H-passivated Si(111) surface with one H bonded to each top-layer Si, gain peak (mostly the Si-H stretch of SiH bonded to three Si; the lower in wavenumber of 2 such) in the infrared difference spectrum (after less before, reacting groups only, field normal to the surface, 20 cm-1 line width) of the step Si-H* + SiMe3(NMe2) → Si-SiMe3* + HNMe2, lateral cell size 1.2 nm² by r2SCAN+rVV10 (remark: not checked against measurements; the product may have lower forms) -> infrared intensity gained (per cell, as that of one line of the same height) 8.7 km/mol
α-cristobalite SiO2(101) with 4.9 single silanols per nm², gain peak (mostly the O-H stretch of hydrogen-bonded OH bonded to Si) in the infrared difference spectrum (after less before, reacting groups only, field normal to the surface, 20 cm-1 line width) of the step Hf-O-H* + TiCl4 → Hf-O-TiCl3* + HCl (earlier: HfCl4 binds at O-H and loses Cl as HCl, then H2O replaces the grafted group's Cl with OH, releasing HCl (three times)), 1.6 nm² cell by r2SCAN+rVV10 (remark: not checked against measurements; the product may have lower forms) -> infrared intensity gained (per cell, as that of one line of the same height) 140 km/mol
bare (110)-oriented Mo, gain peak (mostly the antisymmetric C-H stretch of CH3 bonded to C) in the infrared difference spectrum (after less before, reacting groups only, field normal to the surface, 20 cm-1 line width) of the step SiH3(NiPr2) → SiH3* + NiPr2*, lateral cell size 1.1 nm² by r2SCAN+rVV10 (remark: not checked against measurements; the product may have lower forms) -> infrared intensity gained (per cell, as that of one line of the same height) 15 km/mol